DFT results

clean Cu(111) vs. SiOCH modelled as methylated a-SiO2 with 2.8 Si-CH3/nm² and 1.4 OH/nm², initial uptake of bis(ethylcyclopentadienyl)ruthenium after the inhibitor 2,2,6,6-tetramethyl-3,5-heptanedione (enol) (100 Pa; a full layer wherever it stays), under 10 Pa of precursor
functional: transition-state theory on optB88-vdW//r2SCAN+rVV10 (no better than guessing on published processes)
remark: r2SCAN+rVV10 missed its lab check on sticking probabilities; first steps on ideal surfaces, not a film's selectivity; one patch of a glass that a learned potential made; the slab may have a lower form; this approach missed its lab check on selectivity; uptake on Cu(111) may be too high; uptake on SiOCH may be too high
log10 of the uptake rate on Cu(111) over that on SiOCH (250 °C): 4.4